Simulation summary

With r²SCAN+rVV10, we obtain for tetragonal SrSiN₂ [#122] a formation enthalpy of -1.40 eV/atom.
Calculations on Fe4Ir [I4/m] with SevenNet-0 (machine-learned potential) yield a formation enthalpy of -0.12 eV/atom.
With hybrid DFT (HSE06), we obtain for cubic In₃MgO [#221] a formation enthalpy of -0.14 eV/atom.
Calculations on hexagonal LaKSe₂ [#194] with DFT (LDA) yield a formation enthalpy of -1.80 eV/atom.
With DFT (r2SCAN), we obtain for orthorhombic TaZr₂Mg [#65] a formation enthalpy of 0.07 eV/atom.
Calculations on trigonal CdPb₅Se₃Te₃ [#156] with WC (remark: doubtful: it includes the strain energy of another functional's geometry) yield a formation enthalpy of -0.43 eV/atom.
Calculations on orthorhombic Cu₂NiAg [#25] with DFT (LDA) yield a formation enthalpy of 0.11 eV/atom.
Calculations on orthorhombic Zn₂Ca [#74] with DFT (r2SCAN) yield a formation enthalpy of -0.31 eV/atom. In the lab, it shows a formation enthalpy of -22.5 kcal/mol (298 K).